Simulation summary

Calculations on the aqueous C6H14NO3⁻ ion (singlet, protonated at alcohol O ×2; ligand, in any protonation state: triethanolamine) with ωB97M-V/SMD//B3LYP-D4 with no outer waters yield a highest occupied orbital eigenvalue εH of -7.473 eV, a LUMO level (possibly a diffuse orbital) of 1.270 eV, a solvation free energy (continuum model) of -258.0 kJ/mol and a magnitude of the dipole moment with the center of mass as origin of 9.51 D.

Calculations on a Zn atom (bonded to 4 O; 3.39 Å from the defect) at interstitial H (charge -1; as H on metal; nearest metals Zn at 1.7 Å, In at 2.1 Å, Zn at 2.3 Å, Ga at 2.6 Å and In at 3.2 Å) in amorphous InGaZnO_x (In/Ga/Zn molar ratio 1/1/2) with DFT (r2SCAN) (remark: not checked against measurements; a learned potential made the glass; usually not the lowest form at this charge; without the cell's charged background, about 0.2 eV higher per unit of positive charge; with the core hole its sign may differ) yield a Zn 1s BE shift (initial state only) vs. mean Zn BE of the defect-free film of -0.17 eV and a change in the atom's initial-state Zn 1s binding energy on introducing the defect of -0.03 eV.

Calculations on a Zn atom (neighbours O at 1.84, 1.93 and 1.96 Å; nearest metal In at 2.84 Å; 2.28 Å from the defect) at an O vacancy (charge +2; the missing O was bonded to 1 In, 1 Ga and 2 Zn; nearest metals Zn at 2.3 Å, In at 2.7 Å, Zn at 2.7 Å, Ga at 2.9 Å and Ga at 3.3 Å) in amorphous In-Ga-Zn oxide (In:Ga:Zn = 3:1:2) with LAK on r2SCAN geometries (remark: such values missed their lab check; a learned potential made the glass) yield a C_Q(⁶⁷Zn) of 39.2 MHz and an asymmetry parameter of the nuclear quadrupole interaction of 0.47.

With r2SCAN+rVV10, we obtain for a Ta atom (in C6H19N3OTa; bonded to 3 N and O, and to O of the surface) of the adsorbed product of the step O-Ta(NMe2)4* + H2O → O-Ta(NMe2)3(OH)* + HNMe2 (earlier: Ta(NMe2)5 binds at O-H and loses NMe2 as HNMe2) on α-cristobalite SiO2(101) slab with single (Q3) silanols at a coverage of 4.9 nm⁻² (adsorbate coverage of 0.61 per nm²) (remark: the product may have lower forms) a shortest Ta–N bond of 1.94 Å, a longest Ta–N bond length of 2.00 Å, a d(Ta–O) of 2.09 Å, an adsorbate–substrate bond distance d(Ta–O) of 1.96 Å and a height z (z = 0 at the top heavy atom of the adsorbate-free surface) of 1.9 Å.

With a mean-field microkinetic model on r2SCAN+rVV10//rev-vdW-DF2 (worse than guessing on published processes), we obtain for thermal ALD of CoAl on Al/Co-terminated CoAl(110) from Co(EtCp)2, then AlCl3, then H2 (doses: 10 Pa for 2 s then 100 Pa for 10 s then 100 Pa for 10 s, with 5 s purges) (remark: this model missed its lab check; the model has no sink for the precursor's carbon, so any that stays limits growth; the slab's lower magnetic state isn't used; no growth of CoAl; that may be false, as this functional puts deposition too far uphill) a net growth per cycle (GPC) of Al at 300 °C of 0.00 atoms/nm² and a net growth per cycle (GPC) of Co at 300 °C of 0.00 atoms/nm².

Calculations on the gas-phase DI channel e⁻ + GeHBr → 2e⁻ + GeBr⁺ + H with ωB97M-V//ωB97X-D3(BJ) (remark: not checked against measurements) yield a 0 K thermochemical threshold energy of 10.01 eV.

With r2SCAN with HSE06 band edges + a polaron self-interaction correction, we obtain for Ta at the Ga position in corundum-type Ga2O3 (remark: such peaks were too low in GaN) an emission maximum assuming radiative hole capture by a center of charge +1 of 3.00 eV.

Calculations on the initially bare (10-10) surface of wurtzite ZnO, with 0.7 nm⁻² O each replaced by 2 Cl (in-plane supercell area: 1.34 nm2) with r2SCAN+rVV10 yield a vacuum level shift relative to the unmodified surface, referenced to the electrostatic potential deep in the slab of 0.30 eV.

Calculations on a shorted capacitor with tetragonal (P42/nmc) HfO2(100) meeting the terminal Ti plane of TiN(111) at both interfaces (8 cation planes thick, clamped to the polar phase's lattice, pseudocubic indices, fourfold axis in the plane along the polar phase's long axis, rock-salt TiN strained to fit the film, abrupt single-domain model, at the wider of its two interfaces) with r2SCAN+rVV10 (remark: not checked against measurements) yield an areal density of O(film)–Ti(electrode) contacts of 22.9 per nm², a smallest interatomic separation between film-side O and electrode-side Ti of 2.10 Å, an average contact length d_avg from oxygen in the film to titanium in the electrode of 2.17 Å, an areal density of Hf(film)–Ti(electrode) contacts of 25.5 per nm², a smallest interatomic separation between film-side Hf and electrode-side Ti of 2.81 Å and an average contact length d_avg from hafnium in the film to titanium in the electrode of 3.33 Å.

With DD-RSH-CAM, we obtain for Co at the Ti position in tetragonal TiBaO3 in P4mm (remark: the perfect host is probably unstable at 0 K; less sure for a partly filled d or f shell; a charge may not be stable; this method missed its lab check) a double donor level (+2/+1) above Ev of 0.89 eV and a double donor level (+2/+1) below Ec of 3.46 eV.

Calculations on the Ni + Hg system (two neutral atoms in free space) (lowest state found, impact parameter b = 0, vs. Ecm) with scalar-relativistic ωB97M-V (remark: not checked against measurements) yield a minimum approach distance at an energy of 1 eV of 2.076 Å, a minimum approach distance at an energy of 3 eV of 1.905 Å, a minimum approach distance at an energy of 10 eV of 1.658 Å, a minimum approach distance at an energy of 30 eV of 1.409 Å, a minimum approach distance at an energy of 100 eV of 1.133 Å and a minimum approach distance at an energy of 300 eV of 0.889 Å.

Calculations on gaseous Si(vinyl)Cl⁺ (doublet, cation of: chloro(vinyl)silicon) with ωB97X-D3(BJ) yield a Si–C distance (center to ligand) of 1.811 Å, a Si-Cl internuclear distance of 1.967 Å and a C-Si-Cl bond angle of 120 degrees.

Calculations on the gas-phase reaction SiH3(nPr) → SiH2 + C3H8 with ωB97M-V//PBE0-D3(BJ) yield a reaction enthalpy ΔHr at T = 298 K of 217.8 kJ/mol, a ΔG (298 K, 1 bar) of 174 kJ/mol, a ΔG (500 K, 1 bar) of 143 kJ/mol and a ΔG (700 K, 1 bar) of 114 kJ/mol.

With r2SCAN+rVV10, we obtain for Ce-substituted Pca2₁ ZrO2, 6.25% of cation sites ((111) layer under equibiaxial strain of -3%, one Zr30Ce2O64 special quasi-random cell, domain-wall-free switching with interchange of spacer and polar sublayers) a volume per cation at the transition state of 33.73 Å^3 and a calculated bandgap (at the transition state) of 2.57 eV.

Calculations on the electron-induced dipolar dissociation of gaseous Si(OH)2 into Si(OH)⁺ and OH⁻ with r2SCAN-D4//ωB97X-D3(BJ) (remark: not checked against measurements) yield a 0 K thermochemical threshold energy of 10.41 eV.

With hybrid DFT (HSE06), we obtain for orthorhombic Pca2_1 Hf0.5Zr0.5O2 with Gd and Ti on 12.5% and 6.25% of the cation sites and compensating V_O on 3.12% of the O sites (zero external stress, one Hf13Zr13Gd4Ti2O62 SQS supercell, one domain, index 1 for the long axis and 3 for the polar axis, pointing along P relative to fluorite) (remark: not checked against measurements; the polar phase is strongly distorted) a stiffness tensor element c11 of 341 GPa, a stiffness tensor element c22 of 387 GPa, a stiffness tensor element c33 of 389 GPa, a stiffness tensor element c23 of 126 GPa, a stiffness tensor element c13 of 104 GPa and a stiffness tensor element c12 of 133 GPa.

With transition-state theory on HSE06-D3(BJ)//r2SCAN+rVV10, we obtain for HfCl4 adsorbed on a-Si3N4 with 4.3 F/nm² and 4.3 NH/nm² (1.16 nm² periodic slab model) (remark: not checked against measurements; one patch of a glass that a learned potential made; the slab has a lower form) a kB T² d ln k_des/dT for molecular desorption at 250 °C of 1.05 eV, a log10 of the molecular desorption rate constant in s⁻¹ at 150 °C of 4.3, a log10 of the molecular desorption rate constant in s⁻¹ at 250 °C of 6.7, a log10 of the molecular desorption rate constant in s⁻¹ at 350 °C of 8.3 and a log10 of the molecular desorption rate constant in s⁻¹ at 450 °C of 9.4.

With optB88-vdW//rev-vdW-DF2, we obtain for Cu(dmap)2 adsorbed on Cu(111) (dmap: 1-dimethylamino-2-propoxide) (remark: the same calculation in rev-vdW-DF2 missed its lab check on binding energies) a Gibbs free energy change on adsorption (harmonic) at 200 °C and 10 Pa of -1.12 eV, a Gibbs free energy change on adsorption (harmonic) at 300 °C and 10 Pa of -0.83 eV and a Gibbs free energy change on adsorption (harmonic) at 400 °C and 10 Pa of -0.54 eV.

With hybrid DFT (HSE06), we obtain for Fe at an interstitial site in InSb (remark: a lower state may be missing; a further charge may be stable; this method missed its lab check) a lowest stable charge state of 0.00 e.

Calculations on Mg/Sn co-substituted wurtzite GaN with cation-site fractions of 8.33% Mg and 8.33% Sn (zero stress, one Ga40Mg4Sn4N48 special quasirandom structure (SQS)) with r2SCAN+rVV10 yield a density ρ of 5.958 g/cm³, an effective IR-active phonon frequency for E ⊥ c of 540 cm⁻¹ and an effective polar phonon frequency (∥ c) of 508 cm⁻¹.

Calculations on F at an interstitial site next to F at an interstitial site in 4H-SiC (4H polytype, charge -1, spin 1/2, about Cs symmetry, nucleus: Si with 4 C at 1.81 to 1.90 Å, 1.81 Å from the atom with the most spin, mean of 2 alike) with DD-PBE0 on HSE06 geometries (remark: this charge is never the stable one) yield a site spin magnetisation (Voronoi-cell integration) of 0.010 electrons.

Calculations on a surface Ru atom (bonded to 9 Ru, and to O of the adsorbate; level with the adsorbate-free surface's top heavy atom) beside reacted SOCl2 (split into OS (on Ru) and 2 × Cl (on Ru)) on bare Ru(0001) (coverage 0.99 per nm²) with r2SCAN+rVV10 (remark: other products may be lower) yield a shortest Ru–Ru bond length of 2.59 Å, a longest Ru–Ru bond length of 2.74 Å and a ruthenium–oxygen bond distance to the adsorbate of 2.05 Å.

Calculations on Ga0.75Sc0.25N:Al (33.3 cat%), layered hexagonal structure with the layers fixed flat (zero stress, one Ga20Al16Sc12N48 special quasirandom structure (SQS)) with DFT (r2SCAN) (remark: not checked against measurements) yield an E − Ewz of 220.4 meV per formula unit.

With r2SCAN on HSE06 geometries, we obtain for H at an interstitial site next to Sn at the Hf position in monoclinic HfO2 in P21/c (charge 0, spin 1/2, about C1 symmetry, nucleus: Hf with 7 O at 2.06 to 2.23 Å, 3.95 Å from the atom with the most spin) (remark: this charge is never the stable one; the isotropic part lacks core polarization) a ¹⁷⁷Hf isotropic hyperfine parameter a_iso of 6.67 MHz and a dipolar ¹⁷⁷Hf hyperfine coupling constant T (A∥ = a_iso + 2T) of 0.74 MHz.

With r2SCAN+rVV10//rev-vdW-DF2, we obtain for HCOOH* → CHOH* + O* on Mo(110) precovered with 5.3 Br/nm² (periodic surface cell of 1.12 square nanometres) (remark: the same calculation in rev-vdW-DF2 missed its lab check on clean surfaces' barriers; the layer rearranges into a higher form than its reference, and a lower one may exist; the barrier may be too high, as the path starts above the reactants' lowest state) an activation energy from the adsorbed reactant of 0.42 eV.

With ωB97M-V//ωB97X-D3(BJ), we obtain for the reaction Ru(OH)4⁺(g) → Ru(OH)3(g) + OH⁺(g) (remark: not checked against measurements) a reaction energy for dissociation at 0 K of 6.94 eV.

Calculations on MoO2Br2 in Cc with r2SCAN+rVV10//rev-vdW-DF2 (remark: not checked against measurements; has imaginary modes) yield a harmonic ΔGf(200 °C) with respect to Mo(s), O2(g, 1 bar) and Br2(g, 1 bar) of -1.211 eV per atom, a harmonic ΔGf(300 °C) with respect to Mo(s), O2(g, 1 bar) and Br2(g, 1 bar) of -1.145 eV per atom and a harmonic ΔGf(400 °C) with respect to Mo(s), O2(g, 1 bar) and Br2(g, 1 bar) of -1.081 eV per atom.

Calculations on the aqueous species RhCl5(H2O)²⁻ (octahedral, S = 0) with ωB97M-V/SMD//B3LYP-D4 with 12 explicit outer waters yield a total IAO charge of the explicit outer hydration shell of -0.32 e.

Calculations on gaseous BCl2(OEt)⁻ (doublet, anion of: dichloro(ethoxy)borane) with ωB97X-D3(BJ) (remark: the ion is at best metastable) yield a B Hirshfeld charge of -0.07 e, a Hirshfeld charge q(Cl) per atom of -0.31 e, a partial charge of the coordinated ethoxy group in the Hirshfeld scheme of -0.31 e, a Hirshfeld spin on B of 0.69, a Hirshfeld Nα − Nβ for each Cl atom of 0.11 and a spin population on the ethoxido ligand from Hirshfeld analysis of 0.09.

Calculations on a scandium–oxygen divacancy in cubic Sc2O3 (energetically preferred configuration in each charge state) with hybrid DFT (HSE06) (remark: not checked against measurements) yield a relaxation volume in charge state -1 with the Fermi level at the valence band maximum of 5.6 Å^3, a relaxation volume (charge state -1, electron reservoir at the CBM) of 4.3 Å^3, a min. slope of formation energy vs. (001) biaxial tensile strain across orientational variants of the defect, q = -1, EF = VBM of -96 meV/%, a biaxial strain coefficient of the defect formation energy ((001) plane, tensile positive), highest value over all orientations, charge state -1, Fermi energy at the valence-band edge of -60 meV/%, a strain derivative of the defect formation energy for uniaxial stress along [110] (tensile strain positive), charge state -1, EF at the VBM, minimum over defect orientations of -70 meV/% and a maximum strain derivative of the defect formation energy over orientations, uniaxial tension along [110], charge state -1, Fermi level at the VBM of 24 meV/%.

Calculations on gaseous SbF⁺ (doublet, cation of: antimony monofluoride) with ωB97X-D3(BJ) yield a Sb Hirshfeld charge of 1.13 e, a F Hirshfeld charge of -0.13 e, a Hirshfeld spin on Sb of 0.94 and a Hirshfeld spin on F of 0.06.

Calculations on slip by 1/3[2-1-10] on (0001) in BeO in P63mc (in the shuffle set) with HSE06 on r2SCAN geometries (remark: not checked against measurements) yield an unstable SFE with out-of-plane relaxation only of 2950 mJ/m².